{"compound": "elementary step RuF5* → RuF4* + F* on H-covered Ru(0001) with 11.8 preadsorbed H atoms per nm²", "system": "1.02 nm² cell", "method": "RPBE//rev-vdW-DF2", "transition-state energy relative to the adsorbed reactant [eV]": 0.30, "transition-state energy relative to the gas-phase reactant [eV]": -0.98, "transition-state destabilisation relative to the clean surface, both energies referenced to the gas (positive = less stable) [eV]": 1.58}
{"compound": "reaction Ir(cyclo[CCH2CH2CHCHCH2CH2CH])(EtCp)* → Ir(EtCp)* + cyclo[CCH2CH2CHCHCH2CH2CH]* on Ir(211)", "method": "rev-vdW-DF2", "remark": "this method missed its lab check; an adsorbate's ring lies on the surface, and has nearly left its metal; the saddle has no imaginary mode on a rigid slab", "transition-state energy relative to the adsorbed reactant [eV]": 0.21}
{"compound": "the reaction NbI5* → NbI4* + I* on Si-terminated NbSi2(10-12) precovered with 9.8 H per nm²", "system": "1.53 nm² cell", "method": "rev-vdW-DF2", "remark": "this method missed its lab check on clean surfaces' barriers; the surface itself rearranges; the layer rearranges into a higher form than its reference, and a lower one may exist", "transition-state energy relative to the adsorbed reactant [eV]": 0.23, "transition-state destabilisation relative to the clean surface, both energies referenced to the gas (positive = less stable) [eV]": 1.33}
{"compound": "transfer of one chlorine atom from SiH3Cl* to the surface, leaving SiH3*, on NiSi(111) (Ni/Si-terminated, 8.6 preadsorbed CO/nm²)", "system": "1.16 nm² cell", "method": "RPBE//rev-vdW-DF2", "remark": "the surface itself rearranges; the barrier may be too high, as the path starts above the reactants' lowest state; the layer rearranges into a higher form than its reference, and a lower one may exist; the reactant is unbound in this method, so this means little", "transition-state energy relative to the adsorbed reactant [eV]": 2.36}